Computed values

Compound, Symmetry, System, Functional, Remark, Result
monoclinic W3Se3S2Te, "Cm, No. 8", -, rev-vdW-DF2, -, average electron effective mass 0.59 m_0
tetragonal LaBiS, "P4/nmm, No. 129", (001) plane strained biaxially by -2.4%, vdW-DF-cx, "doubtful: the k-mesh, or the interpolation on it, may be too coarse", density of states N(E) averaged over approximately EF ± 0.2 eV 0.111 states/eV per atom